Computed values

formula; space group; theory; shear modulus (Hill average) [GPa]; Young's modulus (Hill average) [GPa]; elastic constant C11 [GPa]; elastic constant C12 [GPa]; elastic constant C13 [GPa]; elastic constant C33 [GPa]
Cs2PbGeI6; P4/mmm; PET-OMat-S (machine-learned potential); 7.78; 20.22; 37.40; 6.42; 6.75; 37.09